Calculated properties

crystal & space group & system & method & remark & result \\
\hline
w-Al0.67Sc0.33N(0001) capacitor (Mo(110) electrodes, shorted, V = 0) & - & 8 cation planes thick, ordered alloy with zigzag chains of the rarer cation, bcc Mo strained to fit the film, abrupt single-domain model, with 1/3 N removed for each outermost cation at its top interface, polarized toward the top interface, at the interface that the polarization points toward & r2SCAN+rVV10 & not checked against measurements & areal density of N(film)–Mo(electrode) contacts 1.2 per nm²; shortest N(film)–Mo(electrode) distance 2.56 angstrom; average N(film)–Mo(electrode) bond length 2.56 angstrom; areal density of Al(film)–Mo(electrode) contacts 21.7 per nm²; shortest Al(film)–Mo(electrode) distance 2.63 angstrom; average Al(film)–Mo(electrode) bond length 2.89 angstrom \\
a shorted capacitor of polar (Pca21) ZrO2 (001) between Ti-ended TiN(111) electrodes & - & 8 cation planes thick, rock-salt TiN strained to fit the film, abrupt single-domain model, polarization counted from cubic fluorite, with 1/2 H added for each outermost cation at its top interface, polarized toward the top interface & TASK on r2SCAN+rVV10 geometries & not checked against measurements; a band edge is near the Fermi level in r2SCAN+rVV10, so carriers may spill into the film in the reference capacitor; electrons in the film probably pin an interface's barrier in the reference capacitor & top-contact Schottky barrier for electrons minus that of the stoichiometric contact 0.65 eV \\
InGaZnO4 (amorphous) & - & reaction Ga-O + CH3OH → Ga-OCH3 + H-O of one molecule with one Ga-O bond, one bond selected for low ETS, r = 1.84 Å, CN(attacked Ga) = 4 O, CN(leaving O) = 3 Ga, θ(Ga–O–Ga) = 114° and 152° relative to the bond & r2SCAN on r2SCAN+rVV10 geometries & the same calculation in r2SCAN+rVV10 missed its lab check on reaction energies; a learned potential made the glass; other bonds change too; the search is unsure in glasses with a metal; the attacked bond doesn't fully break & energy of the product minus that of the free molecule plus the empty glass 1.03 eV \\
SiHI2 on Si-terminated Mo3Si(110) with 8.9 Cl atoms per nm² preadsorbed & - & slab cell with a surface area of 1.35 nm² & r2SCAN+rVV10//rev-vdW-DF2 & the same calculation in rev-vdW-DF2 missed its lab check on clean surfaces; the surface itself rearranges; an adsorbed state may be short-lived & shift in adsorption energy vs. the clean surface (positive if weaker) 2.61 eV \\
SiHCl3* → SiCl3* + H* step on Si-terminated t-WSi2(112) at a CO precoverage of 9.6 nm⁻² & - & slab cell with a surface area of 1.24 nm² & optB88-vdW//rev-vdW-DF2 & the same calculation in rev-vdW-DF2 missed its lab check on clean surfaces' barriers; the layer has a lower arrangement that the search missed; the barrier may be far too high, as the path may not begin at the reactant's lowest pose; the saddle has no imaginary mode on a rigid slab; a structure isn't fully relaxed; the surface itself rearranges; counts from the reactant's rearranged layer; the top may be too high, as its layer is in a higher form than the reactant's; the search may have missed a lower arrangement of the layer; may include a further rebuilding of the surface; the layer is metastable; the saddle is mainly another motion than the bond's breaking & apparent activation barrier, referenced to the gas-phase reactant 1.08 eV; transition-state destabilization relative to the clean surface, both energies referenced to the gas (positive = less stable) 1.07 eV \\
aluminum antimonide (AlSb) & F-43m, #216 & point defect Pd_Al & DFT-HSE06 & spin-orbit coupling matters here, and is left out; less sure for a partly filled d or f shell; a charge may not be stable & transition level ε(-3/-2) measured from the VBM 1.64 eV; transition level ε(-3/-2) measured down from the CBM 0.12 eV \\
In-Zn-O in the amorphous phase (In:Zn at. ratio 1:5) & - & In atom (bonded to 6 O at 2.10 to 2.32 Å), defect-free quenched configuration #6 & r2SCAN with semicore states & such values missed their lab check, which had only other elements; a learned potential made the glass & nuclear quadrupole interaction constant C_Q(¹¹⁵In) 189 MHz \\
clean (-111)-oriented monoclinic ZrO2 surface & - & N atom (bonded to 3 H, and to Zr of the surface; donating an H bond to O) of intact adsorbed NH3, at a coverage of 0.75/nm² & r2SCAN ΔSCF on r2SCAN+rVV10 geometries & not checked against measurements & N 1s BE shift from N with 3 bonded H neighbors in NH3 vapor -0.04 eV; initial-state N 1s chemical shift referenced to N bonded to 3 H atoms in the free NH3 molecule 1.86 eV; final-state contribution to the N 1s core-level shift relative to N bonded to 3 H in gas-phase NH3 -1.90 eV \\
gas-phase reaction ZrH2Cl2 + H2 → ZrH3Cl + HCl & - & - & ωB97X-D3(BJ) & - & Zr–Cl interatomic distance for the bond that reacts in the first reactant 2.32 angstrom; Zr–Cl Mayer bond order in the first reactant (reacting bond) 1.11; q(Zr) (Hirshfeld, reactant 1) 0.67 e; H-H bond length (reacting bond, second reactant) 0.76 angstrom; second-reactant H–H Mayer bond order for the bond that reacts 1.00 \\
*N2O → *N2 + *O on Mo(110) predosed with oxygen to 10.7 atoms nm⁻² & - & slab cell with a surface area of 1.12 nm² & RPBE//rev-vdW-DF2 & not checked against measurements; the layer rearranges into a higher form than its reference, and a lower one may exist; an adsorbed state may be short-lived; it may split as it lands; the layer has a lower arrangement that the search missed & reaction energy relative to isolated adsorbed species, without coadsorbate interactions -3.40 eV \\
BaTiO3 (perovskite, 8 f.u. cell, 1 Na in place of Ba, 1 Nb in place of Ti) & - & single SQS, zero stress, space group R3m & r2SCAN+rVV10 & not checked against measurements & average bond length dav of Ba 2.825 angstrom; shortest nearest-neighbour bond length at Ba sites 2.730 angstrom; ECoN(Ba) 11.9; maximum barium offset with respect to its site in the ideal structure 0.11 angstrom; average bond length dav of Na 2.750 angstrom; shortest nearest-neighbour bond length at Na sites 2.556 angstrom \\
antipolar orthorhombic (Pbca) HfO2 with Al on 12.5% of the cation sites and compensating vacancies on 3.12% of the O sites & - & clamped to the polar phase's (111) plane at -2% biaxial strain, in its own lowest orientation, one quasi-random Hf28Al4O62 cell & HSE06 on r2SCAN+rVV10 geometries & not checked against measurements & calculated band gap Eg (counting any defect levels) 5.57 eV \\
loss of one H atom from adsorbed HCOOH to the Ru(0001) surface, leaving HCOO* and H*, at an oxygen precoverage of 5.9 atoms per nm² & - & slab cell with a surface area of 1.02 nm² & r2SCAN+rVV10//rev-vdW-DF2 & the same calculation in rev-vdW-DF2 missed its lab check on clean surfaces' barriers & activation energy from the adsorbed reactant 0.60 eV; reverse reaction barrier with respect to separately adsorbed products 1.09 eV; transition-state destabilization relative to the clean surface, both energies referenced to the gas (positive = less stable) 0.09 eV \\
wurtzite zinc(II) oxide & - & Ga_Zn–V_Zn complex, spin-polarized, total moment 1 μB at charge state 0 and 0 μB at charge state -1 & DD-r2SCAN & such values missed their lab check & full width at half maximum of the emission band at 0 K for electron capture at charge 0 0.47 eV \\
aqueous-phase Si-N cleavage by HF + H3PO4 in Si(NHSiH3)(NH2)2-NH2 (SiN cluster model) & - & explicit solvation by 3 extra waters, 1 molar etchant in preassociated form, associative channel & r2SCAN-D4/SMD//B3LYP-D4 & this method missed its lab check; the change with temperature is unreliable; ωB97M-V's Si-N barriers are far below those from measured etch rates & per-bond log10 TST rate (rate in s⁻¹) for 1 M preassociated etchant at T = 80 °C 1.4; per-bond log10 TST rate (rate in s⁻¹) for 1 M preassociated etchant at T = 160 °C 3.7 \\
tetragonal SrTiO3 & I4/mcm & Cr on Ti's site, net spin 0 μB at charge +2 and 1 μB at charge +1 & DD-r2SCAN & the same atoms are lower as another defect; a lower electronic state was found; depends on the cell's size; may include a distortion of the host itself; such values missed their lab check & full width at half maximum of the emission band at 0 K for electron capture at charge +2 0.55 eV \\
one Si atom on free-standing graphene with a four-atom hole (one C and its three neighbours) & - & at its landing site & HSE06-D3(BJ) on r2SCAN+rVV10 geometries & bonds of the sheet break open; the spin state depends on the k-mesh & total magnetization 2 μB \\
complex of added sulfur and a trivalent carbon center (back-bonded to three Si) near the interface in SiO2-covered polar-face 4H-SiC & - & d = 0.9 Å into 4H-SiC, interface 2: SiO2/C-face 4H-SiC(000-1) & TASK & one site in one model; shallow levels aren't counted; a lower structure may be missing; its depth differs with its charge & stable charge state in the p-type limit (EF at the top of the 4H-SiC valence band) 1 e; equilibrium charge state at EF = EC in 4H-SiC -1 e \\
In-Zn-O in the amorphous phase (In:Zn at. ratio 1:2) & - & O atom (bonded to 2 In and 2 Zn; 3.03 Å from the defect) at an O vacancy holding two H (charge 0; as two H on metals; the missing O was bonded to 1 In and 3 Zn; nearest metals Zn at 1.8 Å, In at 1.8 Å, Zn at 2.2 Å, Zn at 2.7 Å and In at 3.2 Å) & DFT-r2SCAN & not checked against measurements; a learned potential made the glass; with the core hole its sign may differ & initial-state chemical shift of the O 1s binding energy from its mean in the defect-free film 0.07 eV; initial-state O 1s core-level binding energy shift relative to the same atom in the defect-free structure 0.01 eV \\
α-cristobalite SiO2 cut along the (101) plane and hydroxylated to 4.9 Q³ Si–OH groups per nm² & - & etch step (*O)SiCl3 + Cl2(g) → *OCl + SiCl4(g) (Cl2 breaking the last Si-O back bond; once the site has reacted with 2 HCl), A_cell = 1.63 nm² & RPBE//r2SCAN+rVV10 & r2SCAN+rVV10 missed its lab check on barriers; a lower path may exist & activation energy Ea with respect to the adsorbed reactant state 2.65 eV; energy of the transition state with respect to the infinitely separated reactants 2.81 eV; backward barrier from the surface-bound products 1.79 eV; max(E_later − E_earlier) over all pairs of states on the reaction pathway, desorption included 2.81 eV \\
reaction Ru(acac)2(CO)2* → Ru(CH3C(O)CC(CH3)O)(acac)(CO)2* + H* on Al-terminated RuAl(100) precovered with 22.3 Ru per nm² & - & 1.61 nm² cell, acac: acetylacetonate & r2SCAN+rVV10//rev-vdW-DF2 & the same calculation in rev-vdW-DF2 missed its lab check on clean surfaces' barriers; may include the slab's own magnetism; the program warned about an electronic state; the search may have missed a lower arrangement of the layer & activation energy from the adsorbed reactant 0.88 eV \\
zincblende gallium(III) phosphide & F-43m, #216 & point defect Hf_Ga, charge +1, atom: P with 4 Ga at 2.36 Å, 4.5 Å from the defect & PBEsol ΔSCF on r2SCAN geometries & such values missed their lab check, which had only other elements; one k-point can split like atoms by about 0.3 eV & P 2p core-level shift (CLS) referenced to the ideal bulk crystal 0.26 eV \\
vacancy-compensated Ga-doped Pca2₁ ZrO2, Ga on 6.25% of cation sites and vacancies on 1.56% of O sites & - & polar-phase (001) in-plane lattice, ε∥ = -3%, this phase in its lowest-energy epitaxial orientation, single quasirandom Zr30Ga2O63 supercell & r2SCAN+rVV10 & not checked against measurements & smallest of the three pseudocubic lattice parameters 4.899 angstrom; intermediate pseudocubic lattice constant 5.103 angstrom; long-axis lattice parameter of the pseudocubic cell 5.320 angstrom \\
individual Au atom on the (100) surface of Pt & - & - & RPBE & the same calculation in r2SCAN+rVV10 missed its lab check on metal adatoms & adatom adsorption energy, E_ads = E(slab+atom) − E(slab) − E(atom) -2.805 eV \\